Calculated properties

crystal  symmetry  system  method  barrier to splitting gaseous NH3 in RPBE [eV]  barrier to splitting adsorbed NH3 in RPBE [eV]  transition-state energy for splitting NH3 in RPBE [eV]  adsorption energy of whole NH3 in RPBE [eV]  energy of NH3's fragments side by side in RPBE [eV]
SrMgSi  Pnma  (101) surface  RPBE  0.22  0.81  0.22  -0.59  -1.13
Ca₂Cu  I4/mmm  (001) surface  RPBE  0.64  1.06  0.64  -0.42  -1.31